Calculated properties

Compound & Space group & Case & Method & V/N [Å³/atom] \\
\hline
HfCu$_{2}$P$_{2}$ & P$\bar{3}$m1 & under 4 GPa & r²SCAN-L & 14.9 \\
titanium orthosilicate & I4$_{1}$md & - & SOGGA & 9.1 \\
CoNaF$_{6}$ & R$\bar{3}$ & - & CHGNet 0.3.0 (machine-learned potential) & 14.0 \\
Al$_{3}$Cu$_{2}$CoCa$_{3}$Sr$_{3}$ & Cm & under 1 GPa & DFT-PBEsol & 28.5 \\